Compound	Symmetry	System	measured	Functional	Remark	Enthalpy of formation [eV atom⁻¹]
Ba₆Au₃Sb₂As	No. 71	-	-	optB88-vdW	-	-1.05
MgY₂Se₃	No. 139	-	-	PBEsol	-	-1.64
ZrTaO₄	No. 14	-	-	MACE-MPA-0 (machine-learned potential)	-	-3.10
Hf₃S₅Se	No. 8	-	-	r2SCAN+rVV10	doubtful: it includes the strain energy of another functional's geometry	-1.83
MgSbSe₂Br	No. 12	-	-	SevenNet-0 (machine-learned potential)	-	-0.85
Sc₃NiC₄	No. 71	-	-	r2SCAN	-	-0.61
ZrCu2In	Fm-3m	-	-	vdW-DF-cx	doubtful: it includes the strain energy of another functional's geometry	-0.24
PtSnTe	Pca21	-	-	LDA	doubtful: it includes the strain energy of another functional's geometry	-0.56
Nb₂Co₇	No. 12	-	-	r2SCAN	doubtful	-0.07
Sr2ZnHg2Al	P-6m2	-	-	HSE06	doubtful: it includes the strain energy of another functional's geometry	-0.40
Bi2In3SbTe9	Cm	sheet, 1 layer	-	r2SCAN+D3(BJ)	-	-0.24
AuInSb	No. 216	-	-	PBEsol	-	-0.08
Cu₂BiO₃	No. 14	-	-	PBEsol	-	-0.77
NaLi₂Ca₆N₃Se₃	No. 12	-	-	PBEsol	doubtful: it relaxed to a cell whose proportions differ from the given one's by over 8%	-1.22
ScCo₂Zn	No. 63	-	-	optB88-vdW	doubtful: it includes the strain energy of another functional's geometry	-0.25
Sr₂CuAsO	No. 11	-	-	MACE-MPA-0 (machine-learned potential)	-	-1.51
Hf₃Zr₃FeBi₂	No. 189	-	-	HSE06	-	-0.23
Ca₃Zn₄	No. 71	-	-	BEEF-vdW	-	-0.28
Bi₄Ta₂O₁₁	No. 2	-	-	MS1	doubtful: it includes the strain energy of another functional's geometry	-1.93
Mn₃Ga₂Al₂	No. 12	-	-	r2SCAN	-	-0.21
PbO₂	No. 58	-	PbO2 (tetragonal, P42/mnm): formation enthalpy = -277.4 kJ/mol (298 K)	r2SCAN	-	-0.97
BaMnRhP2	I-4m2	-	-	SOGGA	doubtful: it includes the strain energy of another functional's geometry	-0.96
Rh₂Ni₃	No. 166	-	-	SevenNet-l3i5 (machine-learned potential)	-	0.05
IrRh3Al12	Imm2	-	-	PET-MAD-S 1.6 (machine-learned potential)	-	-0.72
Rh₃PtAl₄	No. 123	-	-	rMS-RPBEl	doubtful: it includes the strain energy of another functional's geometry	-1.12
FeRuCo₆Ni₆	No. 38	-	-	PBEsol	-	0.03
Ta₃TiMo₂Pt₂	No. 107	-	-	r2SCAN+SOC	doubtful: it includes the strain energy of another functional's geometry	-0.48
Mn₄NiAuN₂	No. 187	-	-	HSE06	doubtful: it includes the strain energy of another functional's geometry	0.12
Au₁₂ZnCu₃	No. 229	-	-	PET-OMat-S (machine-learned potential)	-	-0.06
MgIn₂Po₄	No. 121	-	-	PET-MAD-S 1.6 (machine-learned potential)	-	-0.41
Pb4SnS2Se3	Cm	-	-	r2SCAN+rVV10+SOC	doubtful: it includes the strain energy of another functional's geometry	-0.55
SrMg₂As₂	No. 164	-	-	MACE-MPA-0 (machine-learned potential)	-	-0.97